First-principles data

DFT-r2SCAN run on O vacancy with added F near the Si4O5N2/Si(001) interface, Si side of interface 2, d = 0.6 Å (remark: one site in one model; shallow levels aren't counted) finished: stable defect charge at E_F − E_V = 0, with E_V that of Si = 1 e, most stable charge state for a Fermi level at the Si conduction-band edge = -1 e
DFT-r2SCAN run on an N vacancy with added 2 F near the interface of Si2N2O on Si(001), 0.2 Å into the Si from interface 1 (remark: one site in one model; shallow levels aren't counted) finished: stable defect charge at E_F − E_V = 0, with E_V that of Si = 2 e, most stable charge state for a Fermi level at the Si conduction-band edge = 1 e